nitrided SiO2/4H-SiC(11-20), C atom (bonded to 4 Si at 1.86 to 1.89 Å; 2.2 Å from the defect's centre; 6.8 Å into the 4H-SiC from the interface) at interstitial H (charge -1; 6.8 Å into the 4H-SiC from the interface) in a stack; DFT-HSE06 (remark: one small model of the interface); ground-state C partial charge from intrinsic atomic orbitals: -1.08 e